Simulation summary

According to PBEsol+U, KSmTe2 (space group R-3m) has an average DOS within approximately ±0.2 eV of the Fermi level of 1.008 states/eV per atom, a mean carrier speed at the Fermi energy of 2.317 10⁵ m/s, a spin polarization P close to the Fermi level of 30.61 % and a maximum local spin moment of 5.717 μB.
According to DFT (LDA), NbPd (space group P4/mmm) has a single-crystal elastic constant C13 of 167.4 GPa, a single-crystal elastic constant C33 of 367.3 GPa, a single-crystal elastic constant C44 of 130.6 GPa, a Voigt-Reuss-Hill Poisson ratio ν_VRH of 0.331, a longitudinal wave velocity of the polycrystalline aggregate of 5.722 km s⁻¹ and a polycrystalline transverse sound velocity of 2.879 km s⁻¹.
According to GW (G0W0@r2SCAN), AsAu2Na4P (space group Amm2) has a calculated minimum direct band gap of 0.785 eV.
According to hybrid DFT (HSE06), Sn3Tl7 (space group C2/m) has a cell volume per atom of 29.4 Å^3/atom.
According to DFT (PBEsol), BaSr2NbSn2O9 (space group P3m1) has a formation enthalpy of -2.46 eV atom⁻¹.
At the DFT (r2SCAN) level, Mo2Se2Te4W (space group P-6m2) (-4.5% biaxial strain in the (0001) plane, other dimensions held) shows a calculated bandgap of 0.48 eV.
According to DFT (r2SCAN), Cd5SSe3Te (space group R3m) (+2.4% uniaxial strain along [11-20], other dimensions held) has an elastic strain energy of 3.894 meV per atom and a σ_uniaxial (tensile > 0) of 1.741 GPa.
At the DFT (r2SCAN) level, Pb3Sn2Te6Zn (space group C2/m) (remark: doubtful) shows a me* of 0.19 m0.
At the DFT (PBEsol) level, H4KMgRb (space group I4mm) shows a Voigt–Reuss–Hill shear modulus of 16.40 GPa, an isotropic Young's modulus in the Voigt–Reuss–Hill (VRH) scheme of 39.51 GPa, a single-crystal elastic constant C11 of 48.69 GPa, a single-crystal elastic constant C12 of 13.90 GPa and a single-crystal elastic constant C13 of 10.20 GPa.
At the DFT (PBEsol) level, GaHg2NaS4 (space group I-42m) (on the lattice of AgHg2GaS4) (remark: without LO-TO splitting) shows a highest phonon wavenumber at q = 0 (without LO–TO splitting) of 354 1/cm.
According to WC, Ba5Bi2O2 (space group P4/mmm) has a cell volume per atom of 33.4 Å^3/atom.
According to r2SCAN+D3(BJ), Pt5S3Se5Te2 (space group P3m1) (at 6 GPa) has a lattice parameter along the a axis of 3.722 Å, a c of 23.49 Å, a ρ of 10.15 g/cm³, a ⟨dNN⟩ of 2.487 Å, a minimum distance from S to its nearest neighbors of 2.428 Å and a maximum first-shell bond length around sulfur of 2.430 Å.
According to WC, CdB2C2 (space group Pnnm) has a calculated bandgap of 0.00 eV.
According to MACE-MPA-0 (machine-learned potential), Cd7Sn (space group Fm-3m) has a formation enthalpy of 0.03 eV atom⁻¹.
According to PET-MAD-S 1.6 (machine-learned potential), Nb4Ru (space group I4/m) has a Voigt–Reuss–Hill shear modulus of 55.83 GPa, an isotropic Young's modulus in the Voigt–Reuss–Hill (VRH) scheme of 148.2 GPa, a single-crystal elastic constant C11 of 218.5 GPa, a single-crystal elastic constant C12 of 100.6 GPa, a single-crystal elastic constant C13 of 101.0 GPa and a single-crystal elastic constant C33 of 245.9 GPa.
At the DFT (PBEsol) level, BaCdOS (space group P63mc) (remark: doubtful: two programs disagree under PBEsol) shows a hole conductivity effective mass (directional harmonic mean) of 2.784 m0.
According to hybrid DFT (HSE06), Al4CaRhSi2 (space group P4/mmm) has a formation enthalpy of -0.60 eV atom⁻¹.
At the DFT (r2SCAN) level, Cu6GeZn (space group P-6m2) shows a formation enthalpy of -0.03 eV atom⁻¹.
At the PET-MAD-S 1.6 (machine-learned potential) level, Pb2GeS2Se (space group I4/mmm) shows a Voigt–Reuss–Hill shear modulus of 25.87 GPa, an isotropic Young's modulus in the Voigt–Reuss–Hill (VRH) scheme of 67.23 GPa, a single-crystal elastic constant C11 of 97.14 GPa, a single-crystal elastic constant C12 of 57.14 GPa, a single-crystal elastic constant C13 of 17.85 GPa and a single-crystal elastic constant C33 of 123.3 GPa.
At the DFT (r2SCAN) level, Mo4NbSi (space group Amm2) (+1% uniaxial strain along [001]) shows an average DOS within approximately ±0.2 eV of the Fermi level of 0.789 states/eV per atom, an elastic strain energy of 1.076 meV per atom and a σ_uniaxial (tensile > 0) of 2.278 GPa.
At the hybrid DFT (HSE06) level, V4Nb (space group R-3m) (at 12 GPa) shows a cell volume per atom of 13.3 Å^3/atom.
According to MS-PBEl, Br2Cl4Cs2Sn (space group I4/mmm) has a formation enthalpy of -1.47 eV atom⁻¹.
According to DFT (r2SCAN), chalcopyrite copper aluminum ditelluride (-2.4% biaxial strain in the (001) plane) (remark: without LO-TO splitting) has a highest phonon wavenumber at q = 0 (without LO–TO splitting) of 333 1/cm.
According to hybrid DFT (HSE06), HfLaO6Sb (space group P312) has a calculated minimum direct band gap of 5.223 eV.
According to DFT (LDA), K2NiF4-type F4MgRb2 (space group I4/mmm) (remark: doubtful: it includes the strain energy of another functional's geometry) has a formation enthalpy of -3.36 eV atom⁻¹.
According to DFT (r2SCAN), B2 PdAl (space group Pm-3m) (+1.2% biaxial strain in the (001) plane) (remark: doubtful: the k-mesh, or the interpolation on it, may be too coarse; without LO-TO splitting) has a highest phonon wavenumber at q = 0 (without LO–TO splitting) of 235 1/cm.
According to hybrid DFT (HSE06), NbPtAl2 (space group P4/mmm) has a cell volume per atom of 15.5 Å^3/atom.
According to DFT (PBEsol), Si3GeO8 (space group C2) has a B0 of 14 GPa.
At the DFT (r2SCAN) level, Cs2ZrBr5I (space group I4mm) (+1.6% biaxial strain in the (100) plane) shows a wavenumber of the lowest-lying optical phonon at the Brillouin zone centre (negative if imaginary) of 18.72 1/cm, a mean high-frequency relative permittivity of 3.243 and a n∞ (orientational average) of 1.801.
According to SevenNet-l3i5 (machine-learned potential), AgF6GaSn (space group P3) (-3% biaxial strain in the (0001) plane) has an elastic strain energy of 6.769 meV per atom and a half-trace of the in-plane stress tensor (compression negative) of -2.482 GPa.
At the DFT (PBEsol) level, CsAgPo (space group P4/nmm) shows a calculated bandgap of 0.30 eV.
At the PET-OMAD-S (machine-learned potential) level, Si4TaZr5 (space group P4/m) shows a wavenumber of the lowest-lying optical phonon at the Brillouin zone centre (negative if imaginary) of 102.0 1/cm.